{"formula": "bare Si(100) p(2×2) surface with tilted dimers", "case": "C atom (in C6H18N3Ti; bonded to 3 H and N; C-N 1.44 Å; one of 5 alike) of the adsorbed product of the step Ti(NMe2)4 → Ti(NMe2)3* + NMe2*, surface coverage 0.85 nm⁻²", "xc": "HSE06 ΔSCF on r2SCAN+rVV10 geometries", "remark": "its lab check passed, but had no case like this; the product may have lower forms", "C 1s BE (vs. E_vac of the adsorbate-free surface, one-point calibration to experiment) [eV]": 291.07}
{"formula": "amorphous SiO2 surface at a coverage of 4.1 OH per nm²", "case": "C atom (in C2H7O2Si; bonded to 3 H and Si) of the adsorbed product of the step O-SiMe(OMe)2* + H2O → O-SiMe(OH)(OMe)* + MeOH (earlier: SiMe(OMe)3 binds at O-H and loses OMe as MeOH), surface coverage 0.69 nm⁻²", "xc": "PBEsol ΔSCF on r2SCAN+rVV10 geometries", "remark": "its lab check passed, but had no case like this; one small patch, and a learned potential made the glass; the surface is metastable, as it has a lower form; the product may have lower forms", "C 1s BE (vs. E_vac of the adsorbate-free surface, one-point calibration to experiment) [eV]": 290.12}
{"formula": "a-HfO2 (6.7 F/nm²)", "case": "C atom (bonded to O and Mo; one of 6 alike) of intact adsorbed Mo(CO)6, surface coverage 0.84 nm⁻²", "xc": "HSE06 ΔSCF on r2SCAN+rVV10 geometries", "remark": "its lab check passed, but had no case like this; one small patch, and a learned potential made the glass; the surface is metastable, as it has a lower form", "C 1s BE (vs. E_vac of the adsorbate-free surface, one-point calibration to experiment) [eV]": 293.77}
{"formula": "hydroxylated monoclinic ZrO2(-111) surface (4.5 bridging OH/nm²)", "case": "C atom (in C7H12NZr; bonded to H, 2 C and Zr; one of 5 alike) of the adsorbed product of the step O-Zr(C5H5)(NMe2)2* → O-ZrH(C5H5)(NMe2)* + MeN=CH2 (earlier: ZrCp(NMe2)3 binds at O-H and loses NMe2 as HNMe2), surface coverage 0.75 nm⁻²", "xc": "PBEsol ΔSCF on r2SCAN+rVV10 geometries", "remark": "its lab check passed, but had no case like this; the product may have lower forms", "C 1s BE (vs. E_vac of the adsorbate-free surface, one-point calibration to experiment) [eV]": 289.33}
{"formula": "adsorbate-free Cu (100) facet", "case": "C atom (bonded to O and 2 C, and to Cu of the surface; one of 2 alike) of intact adsorbed acetylacetone (enol), surface coverage 0.99 nm⁻²", "xc": "r2SCAN ΔSCF on r2SCAN+rVV10 geometries", "remark": "its lab check passed, but had no case like this", "C 1s BE (vs. EF, one-point calibration to experiment) [eV]": 285.00}
{"formula": "adsorbate-free Rh (111) facet", "case": "C atom (in CH3S; bonded to 3 H and S) of reacted MeSH (split into CH3S (on Rh) and H (on Rh)), surface coverage 1.01 nm⁻²", "xc": "RPBE ΔSCF on r2SCAN+rVV10 geometries", "remark": "its lab check passed, but had no case like this; other products may be lower", "C 1s BE (vs. EF, one-point calibration to experiment) [eV]": 284.94}
{"formula": "adsorbate-free W (110) facet", "case": "C atom (bonded to H and 2 C, and to W of the surface; one of 2 alike) of intact adsorbed Pt(MeCp)Me3, surface coverage 0.88 nm⁻²", "xc": "RPBE ΔSCF on r2SCAN+rVV10 geometries", "remark": "its lab check passed, but had no case like this; partly dissociated, with a bond stretched by over 18%; at best metastable, as a reacted form is lower", "C 1s BE (vs. EF, one-point calibration to experiment) [eV]": 283.69}
{"formula": "adsorbate-free Ag (111) facet", "case": "C atom (in CH3; bonded to 3 H, and to Ag of the surface) of the adsorbed product of the step AlMe3 → AlMe2* + Me*, surface coverage 0.87 nm⁻²", "xc": "r2SCAN ΔSCF on r2SCAN+rVV10 geometries", "remark": "its lab check passed, but had no case like this; the product may have lower forms", "C 1s BE (vs. EF, one-point calibration to experiment) [eV]": 282.58}